We ran binary-encounter-Bethe (BEB) theory on G0W0 levels//ωB97X-D3(BJ) on gaseous SiFCl2 (name: dichlorofluorosilyl radical) (remark: not checked against measurements) and found that its total electron impact ionisation cross-section at 70 eV is 10.2 Å², its total electron impact ionisation cross-section at 100 eV is 9.94 Å², its total electron impact ionisation cross-section at 200 eV is 7.93 Å², its total electron impact ionisation cross-section at 500 eV is 4.67 Å² and its total electron impact ionisation cross-section at 1000 eV is 2.84 Å².
When a Ti interstitial defect (Ti(i)) in silicon carbodiimide nitride (No. 41) is calculated with DFT-HSE06 (remark: a lower state may be missing; less sure for a partly filled d or f shell; a charge may not be stable; the carriers may be the host's own; the host's gap may be too narrow; this method missed its lab check), the E(−2/−3) - E_VBM is 5.70 eV and the E_CBM - E(−2/−3) is 0.08 eV.